Calculated properties

Calculations on O6 U1 V2 (P-31m) with r²SCAN+U yield a theoretical E$_g$ after H filling of 1.01 eV.
Calculations on F6 Hg3 Mn1 S2 (P-3m1) with r²SCAN+U+rVV10 (remark: the magnetic order is undecided) yield a largest atomic magnetic moment of 2.51 Bohr magnetons, a μ_0M_s of 0.16 T and a FM stabilisation energy against the most favourable competing order of 0.0 meV per magnetic atom.
Calculations on Al1 Nb3 O6 (P6$_3$/mcm) with r²SCAN yield a magnetic moment of 0.00 μB per atom.
Calculations on thallium monosulfide (R3m) with r²SCAN yield a formation energy of -0.31 eV/atom. Experimentally, TlS (I4/mcm) has a formation enthalpy of -52.72 kJ/mol (298 K).
Calculations on Br2 Mg1 O2 Sr2 (I4/mmm) with r²SCAN+rVV10 yield a formation energy of -2.77 eV/atom.
With r²SCAN+U, we obtain for Mo6 O27 Os2 Rb2 (P-1) a theoretical E$_g$^dir of 2.48 eV.
With PBEsol+DMFT at 600 K, we obtain for Al2CrO4 (I41/amd) (double counting: following, kelvin: 600) a magnetic-ion share of the DMFT DOS at the gap edge where that share is smaller (0 if gapless or if a wide band sets the gap) of 82 % and an average long-lived magnetic moment of the Cr atoms from DMFT of 3.9 Bohr magnetons.
With r²SCAN, we obtain for BaYCu2O5 (Cmcm) a volume of 13.4 Å³/atom.
Calculations on Al1 Li1 Si1 Te4 (I-4) with HSE yield a theoretical E$_g$^dir of 2.63 eV.
With r²SCAN, we obtain for AgScSe2 (P212121) a volume of 22.3 Å³/atom.
With r²SCAN+U, we obtain for Fe9 Li10 O19 (C2/m) a volume of 8.9 Å³/atom.
With r²SCAN, we obtain for lanthanum dioxymonocyanamide (C2/m) a volumetric mass density of 5.49 g/cm3 and an energy of cohesion of 6.66 eV/atom.